First-principles data

Fe2PtNi5 (space group Cmmm) (+1.5% biaxial strain in the (001) plane) was studied in r2SCAN, where its total magnetic moment per atom equals 1.31 μB/atom.
Pt12Cr3Mn (space group Im-3m) was studied in PBEsol, where its total magnetic moment per atom equals 0.75 μB/atom.
Within r2SCAN, AlCu3Nb2 (space group P63/mmc) is found to have a total magnetic moment per atom of 0.28 μB/atom.
Al3Ag3Co2 (space group P4/mmm) (at p = 7.5 GPa) was studied in HSE06, where its total magnetic moment per atom equals 0.33 μB/atom.